trigonal Cd$_{5}$MgSe$_{6}$ [P3m1], neutral cadmium vacancy (VCd) (site 1 of 5), 48 atoms per supercell; PBE (remark: doubtful: the moment doesn't fit the electron count, so bands are partly filled on this k-mesh); total magnetization of the cell 1.555 Bohr magnetons; largest atomic spin magnetic moment 0.240 Bohr magnetons